Computed values

compound  space group  system  method  remark  calculated electronic band gap [eV]
ordered Sc₀.₅Al₀.₅N  P4̄m2  -  GW (G0W0 from PBE)  -  3.2
VW  Cmmm  -2% equibiaxial strain in (001)  PBEsol  -  0.0
AuP2SbSe6  C2  on the lattice of AgP2SbSe6  PBE+D3(BJ)  -  0.9
B₂NP  R3m  -  LDA  doubtful: the gap is so narrow that the bands may be crossed or inverted  0.1
Sn₄AsF₄Cl  Cm  -  vdW-DF2  -  0.5
In2GaAlO6  R3  -  HSE06@PBE  -  3.5
ZnC₂Se₂  Pc  -2.4% equibiaxial strain in (010)  HSE06+D3(BJ)  doubtful: the gap is so narrow that the bands may be crossed or inverted  0.0
VTi₂NbSi₈  Amm2  -  r2SCAN  -  0.0